Calculated properties

At the CCSD(T)//ωB97X-D3(BJ) level, the gas-phase dissociative ionization e⁻ + SiMe(OMe) → Si(OMe)⁺ + CH3 + 2 e⁻ (remark: not checked against measurements) shows a thermochemical threshold at 0 K of 9.35 eV.

According to PBE0-D3(BJ)//ωB97X-D3(BJ), the loss of O⁻ from WOF₄(AsH₃) on gas-phase electron attachment to leave neutral WF₄(AsH₃) (remark: not checked against measurements) has a thermochemical threshold at 0 K of 5.63 eV.

At the r2SCAN-D4//ωB97X-D3(BJ) level, the gas-phase dissociative ionization e⁻ + GeHFCl → GeHCl + F⁺ + 2 e⁻ (remark: not checked against measurements) shows a thermochemical threshold at 0 K of 21.54 eV.

According to r2SCAN-D4//ωB97X-D3(BJ), the gas-phase dissociative ionization e⁻ + TiF4(py) → TiF4 + pyridine⁺ + 2 e⁻ (py: pyridine) (remark: not checked against measurements) has a thermochemical threshold at 0 K of 9.68 eV.

At the CCSD(T)//ωB97X-D3(BJ) level, the GeH₂⁻ + SiH₃⁺ ion-pair channel of gas-phase GeH₂(SiH₃) under electron impact (remark: not checked against measurements) shows a thermochemical threshold at 0 K of 9.09 eV.

At the CCSD(T)//ωB97X-D3(BJ) level, the gas-phase dissociative ionization e⁻ + TiCl(OMe)2 → TiCl(OMe)⁺ + OCH3 + 2 e⁻ (remark: not checked against measurements) shows a thermochemical threshold at 0 K of 12.00 eV.

According to B2GP-PLYP-D3(BJ)//ωB97X-D3(BJ), Br atom loss on electron ionization of gaseous MnOBr₂ leaving a rearranged MnOBr⁺ cation and 2 free electrons (remark: not checked against measurements; spin-contaminated) has a thermochemical threshold at 0 K of 11.18 eV.

At the B2GP-PLYP-D3(BJ)//ωB97X-D3(BJ) level, the loss of F⁻ from CHF₂CHF₂ on gas-phase electron attachment to leave neutral CHF₂CHF (parent molecule: 1,1,2,2-tetrafluoroethane) (remark: not checked against measurements) shows a thermochemical threshold at 0 K of 1.63 eV.

At the B2GP-PLYP-D3(BJ)//ωB97X-D3(BJ) level, the gas-phase dissociative electron attachment e⁻ + RuCpMe(CO)2 → RuMe(CO)2⁻ + Cp (remark: not checked against measurements) shows a thermochemical threshold at 0 K of 2.21 eV.

At the ωB97M-V//ωB97X-D3(BJ) level, dissociative electron ionisation of isolated IrF(CO)₃ (products: IrF(CO)₂, CO⁺, 2 e⁻) (remark: not checked against measurements) shows a thermochemical threshold at 0 K of 15.60 eV.

At the r2SCAN-D4//ωB97X-D3(BJ) level, the gas-phase dissociative ionization e⁻ + Bi(SiH3) → Bi + SiH3⁺ + 2 e⁻ (remark: not checked against measurements) shows a thermochemical threshold at 0 K of 10.28 eV.

According to ωB97M-V//ωB97X-D3(BJ), the gas-phase dissociative ionization e⁻ + Ti(MeCp)F3 → Ti(MeCp)F2⁺ + F + 2 e⁻ (remark: not checked against measurements) has a thermochemical threshold at 0 K of 12.88 eV.

At the PBE0-D3(BJ)//ωB97X-D3(BJ) level, dissociative ionization of gas-phase TiCl₃(NC₄H₈) by electron impact to give TiCl₂(NC₄H₈)⁺ + Cl + 2e⁻ (ligand: pyrrolidino) (remark: not checked against measurements) shows a thermochemical threshold at 0 K of 11.54 eV.

At the PBE0-D3(BJ)//ωB97X-D3(BJ) level, the gas-phase dissociative ionization e⁻ + GeMeF2 → GeMeF + F⁺ + 2 e⁻ (remark: not checked against measurements) shows a thermochemical threshold at 0 K of 21.29 eV.

At the ωB97M-V//ωB97X-D3(BJ) level, the gas-phase dissociative ionization e⁻ + Hhfac → CF3C(OH)CC(O)CF3⁺ (rearranged) + H + 2 e⁻ (parent molecule: hexafluoroacetylacetone (enol)) shows a thermochemical threshold at 0 K of 14.50 eV.

At the B2GP-PLYP-D3(BJ)//ωB97X-D3(BJ) level, the gas-phase ion-pair formation e⁻ + AlH(NMe3) → Al(NMe3)⁺ + H⁻ + e⁻ (remark: not checked against measurements) shows a thermochemical threshold at 0 K of 7.06 eV.

According to B2GP-PLYP-D3(BJ)//ωB97X-D3(BJ), the gas-phase dissociative electron attachment e⁻ + Cu(acac)(N2) → Cu(N2)⁻ + acac (acac: acetylacetonato) (remark: not checked against measurements) has a thermochemical threshold at 0 K of 3.28 eV.

At the r2SCAN-D4//ωB97X-D3(BJ) level, the loss of I⁻ from SiCl₂I on gas-phase electron attachment to leave neutral SiCl₂ (remark: not checked against measurements) shows a thermochemical threshold at 0 K of -1.30 eV.

According to r2SCAN-D4//ωB97X-D3(BJ), the capture of a free electron by vapor-phase CF₃CH₂CH₃ with dissociation to CF₃⁻ + C₂H₅ (parent molecule: 1,1,1-trifluoropropane) (remark: not checked against measurements) has a thermochemical threshold at 0 K of 2.42 eV.

At the CCSD(T)//ωB97X-D3(BJ) level, the Co(CO)(NO)⁻ + H₂O⁺ ion-pair channel of gas-phase Co(CO)(NO)(OH₂) under electron impact (remark: not checked against measurements; some of this molecule's thresholds have a large triples correction) shows a thermochemical threshold at 0 K of 11.97 eV.

At the CCSD(T)//ωB97X-D3(BJ) level, electron-impact ion-pair formation from gas-phase MnH(CO)₃ giving Mn(CO)₃⁺ and H⁻ (remark: not checked against measurements; some of this molecule's thresholds have a large triples correction; a ground state's spin is unsure; spin-contaminated) shows a thermochemical threshold at 0 K of 8.42 eV.

According to ωB97M-V//ωB97X-D3(BJ), the gas-phase dissociative ionization e⁻ + Mo(MeCp)(CO)2(NO) → Mo(MeCp)(CO)(NO) + CO⁺ + 2 e⁻ (remark: not checked against measurements) has a thermochemical threshold at 0 K of 16.24 eV.

At the CCSD(T)//ωB97X-D3(BJ) level, the gas-phase dissociative electron attachment e⁻ + POI → PO + I⁻ (remark: not checked against measurements) shows a thermochemical threshold at 0 K of -0.69 eV.

According to ωB97M-V//ωB97X-D3(BJ), the gas-phase ion-pair formation e⁻ + GePhCl3 → GeCl3⁻ + Ph⁺ + e⁻ (remark: not checked against measurements) has a thermochemical threshold at 0 K of 7.94 eV.